[HISS] Zn2SnSiAs4 in I-42m, tetragonal, (1 0 0) slab, 8.5 Å thick film: theoretical band gap = 0.80 eV
[r2SCAN] HgGa4Sb4Te in R3m, rhombohedral, (11-20) slab, 6.5 Å thick film: ionization potential = 4.93 eV
[BEEF-vdW] WRuCu2Al6 in C2, Fe substituting for Cu (14-fold site), 1 in 6 (remark: doubtful: it includes the strain energy of another functional's geometry): substitution energy = -0.24 eV
[PBEsol] V3Cr2Ru in P4/mmm: density of states within about 0.2 eV of the Fermi level = 0.701 states/eV per atom
[r2SCAN] Mg-Pt-In compound MgPt2In in I4/mmm, tetragonal: volume = 16.5 Å³ per atom
[SevenNet-0 (machine-learned potential)] TiNb2N3 (titanium niobium nitride) in P-6m2, hexagonal, (11-20) slab, 8.7 Å thick film: surface energy = 2.23 J/m²
[BEEF-vdW] BaSr2Ag3O6 (barium strontium silver oxide) in C2/m, monoclinic: density of states within about 0.4 eV of the Fermi level = 0.213 states/eV per atom
[r2SCAN] Co-Ni-Cu-Al compound CoNi3Cu2Al6 in Amm2, orthorhombic, neutral vacant Ni site (site 1 of 3), calculated in a cell of 24 atoms: density of states within about 0.4 eV of the Fermi level = 0.378 states/eV per atom
[PBEsol] ZrFeRhGa in F-43m, neutral Zr-on-Ga antisite, 32-atom cell: density of states within about 0.4 eV of the Fermi level = 0.449 states/eV per atom
[LDA] Au-Ag-Ga compound Au5AgGa in P4/mmm, tetragonal: density of states within about 0.4 eV of the Fermi level = 0.292 states/eV per atom
[r2SCAN+SOC] Pt-Ag-Au-Ga compound Pt2AgAuGa4 in Pm, monoclinic (remark: doubtful: it includes the strain energy of another functional's geometry): energy of mixing from PtAuGa2 and PtAgGa2 in the Pmc21 structure = -3.649 meV/atom
[r2SCAN] BaCF in C2/m, monoclinic, (0 1 0) slab, 4.3 Å thick film: theoretical smallest direct gap = 3.534 eV
[BEEF-vdW] Zr10IrSb5 (zirconium iridium antimonide) in C2, monoclinic, Ta on the Zr site (site 4 of 6), substitution level 1/20: density of states within about 0.4 eV of the Fermi level = 0.804 states/eV per atom
[PBEsol] RbK4F5 (rubidium potassium fluoride) in C2/m, monoclinic, (0 1 0) slab, 7.6 Å thick film: electron affinity = 0.83 eV
[PBEsol] V-Pd-Au compound VPd2Au2 in I4/mmm, tetragonal, neutral vanadium-on-Au antisite, calculated in a cell of 25 atoms: density of states within about 0.4 eV of the Fermi level = 0.857 states/eV per atom, spin polarisation near the Fermi level = 11.18 %, net spin moment of the cell = 1.885 μB, largest spin moment on one atom = 1.882 μB
[LDA] Ba3SrAg in Pm-3m, Pd substituting for Ag, 25% Pd: density of states within about 0.4 eV of the Fermi level = 1.101 states/eV per atom